{"formula": "ZrSeTe", "sg": "P63mc", "case": "sheet, 2 layers", "xc": "HSE06+D3(BJ)", "electron affinity [eV]": 4.8}
{"formula": "Si₂Te", "case": "ultrathin sheet", "xc": "HISS", "electron affinity [eV]": 4.2}
{"formula": "Cs₂Hg₂SnTe₄", "sg": "C2/m", "case": "(100) slab, 8.1 Å thick layer", "xc": "r2SCAN+rVV10", "electron affinity [eV]": 3.2}
{"formula": "Ca₂H₄Pd", "sg": "I4/mmm", "case": "(100) slab, 3.5 Å thick layer", "xc": "r2SCAN", "electron affinity [eV]": 2.9}
{"formula": "Ag₂GeS₄Sr", "sg": "Pmn2₁", "case": "(110) slab, 10.6 Å thick layer", "xc": "TM", "electron affinity [eV]": 3.3}
{"formula": "IrBiS", "sg": "Pca21", "case": "(100) surface, 9.2 Å film", "xc": "HSE06", "electron affinity [eV]": 4.4}
{"formula": "BGa₂N₂P", "sg": "Imm2", "case": "(100) slab, 9.6 Å thick layer", "xc": "r2SCAN", "electron affinity [eV]": 3.6}
{"formula": "AgAlCdTe₃", "sg": "Cm", "case": "(010) slab, 6.6 Å thick layer", "xc": "r2SCAN+D4", "electron affinity [eV]": 4.1}
{"formula": "ZrSnO4", "sg": "C2/c", "case": "(001) surface, 5.7 Å film", "xc": "r2SCAN", "electron affinity [eV]": 3.5}
{"formula": "magnesium sulfate", "sg": "I4̄", "case": "(100) slab, 10.4 Å thick layer", "xc": "LDA", "electron affinity [eV]": 3.5}
{"formula": "AlGe₂InSr", "sg": "P3m1", "case": "(112̄0) slab, 8.7 Å thick layer", "xc": "PBEsol", "electron affinity [eV]": 3.6}
{"formula": "MgV2O6", "sg": "C2/c", "case": "(001) surface, 5.4 Å film", "xc": "r2SCAN", "electron affinity [eV]": 4.7}